crystal  space group  system  method  remark  result
Zr2CoGe  P21/m  (100) surface, 10.1 Å film  r2SCAN  -  work function 3.37 eV
Ga1 Mg1 Sc1  No. 157  Sn replacing Ga (next to 6 Mg and 3 Sc), 1/9 substitution  MACE-MPA-0 (machine-learned potential)  -  substitution energy 0.11 eV
Mo4 Ta1 Ti1 (010)  No. 65  film thickness 19.1 Å  r2SCAN  -  work function 3.93 eV
C1 S1 Sc1 Y1  No. 160  -  MACE-MPA-0 (machine-learned potential)  -  shear modulus (Hill average) 79.94 GPa; Young's modulus (Hill average) 194.3 GPa; elastic constant C11 206.8 GPa; elastic constant C12 60.69 GPa; elastic constant C13 66.93 GPa; elastic constant C33 222.8 GPa
Al2 Ba1 Pd1 Pt1  No. 67  -  PBEsol  doubtful: it relaxed to a cell whose proportions differ from the given one's by over 8%  density of states within about 0.2 eV of the Fermi level 0.627 states/eV per atom; shear modulus (Hill average) 20.87 GPa; Young's modulus (Hill average) 58.03 GPa; elastic constant C11 116.0 GPa; elastic constant C12 71.20 GPa; elastic constant C13 75.39 GPa
Rb4HfTe4  I-42m  -  PET-MAD-S 1.6 (machine-learned potential)  without LO-TO splitting  highest zone-center phonon frequency 188 cm⁻¹
Cu1 La1 Ni1 Si2 (100)  No. 129  film thickness 8.2 Å  LDA  -  work function 4.06 eV
C4 Hf3 V1  No. 221  Zr replacing Hf, 1/12 substitution  LDA  doubtful: it includes the strain energy of another functional's geometry  substitution energy 0.31 eV
Br3 Cs1 In1 (001)  No. 2  film thickness 8.7 Å  r2SCAN  -  theoretical smallest direct gap 3.335 eV
Hf5TaC6  C2/m  -  PET-OMAD-S (machine-learned potential)  without LO-TO splitting  highest zone-center phonon frequency 689 cm⁻¹
Hf2 N1 (10-10)  No. 164  film thickness 16.7 Å  HSE06  -  theoretical band gap 0.00 eV
Pb8 Se3 Te5  No. 25  neutral missing Te atom (site 2 of 3), 32-atom supercell  HSE06  -  theoretical widest gap near the Fermi level 0.326 eV; theoretical gap between filled and empty levels 0.212 eV
Nb1 Si4 Ti1 (001)  No. 12  film thickness 14.3 Å  MACE-MPA-0 (machine-learned potential)  -  surface energy 1.90 J/m²
Ag1 Au2 Ba6 Pd1  No. 146  -  BEEF-vdW  -  density of states within about 0.4 eV of the Fermi level 0.735 states/eV per atom
Sc4PdNi2Cu  R-3m  neutral Pd vacancy, 32-atom cell  r2SCAN  -  density of states within about 0.4 eV of the Fermi level 0.684 states/eV per atom
Mo2 Se3 Te5 W2  No. 156  neutral missing Te atom (site 1 of 5), pure-element reservoirs, 36-atom supercell  rev-vdW-DF2  -  formation energy 2.62 eV
NaMg2AlS4  I-42m  neutral Na vacancy, 64-atom cell, from the pure elements  r2SCAN  -  formation energy 3.99 eV
Cs3IrF6  C2/m  (010) surface, 9.6 Å film  HSEsol+SOC  -  theoretical smallest direct gap 2.913 eV
ZrTa2N  P4/nmm  (100) surface, 4.9 Å film  r2SCAN  -  theoretical band gap 0.00 eV
Al1 As1 Ga4 Sb4  No. 44  -  LDA  -  theoretical gap between filled and empty levels 0.073 eV
Fe2 Mn1 Ni1  No. 99  Al replacing Ni, 1/9 substitution  BEEF-vdW  doubtful: it includes the strain energy of another functional's geometry  substitution energy -2.01 eV
MgCdZnSe3  P3m1  (11-20) surface, 10.4 Å film  r2SCAN  -  surface energy 0.41 J/m²
Cd1 Te2 Zn1  No. 156  Sb replacing Te (next to 1 Cd and 3 Zn), 1/18 substitution  PBEsol  -  theoretical widest gap near the Fermi level 0.751 eV; theoretical gap between filled and empty levels 0.000 eV
Y6As2PS3  P-1  neutral As vacancy, 36-atom cell  PBEsol  -  density of states within about 0.4 eV of the Fermi level 0.334 states/eV per atom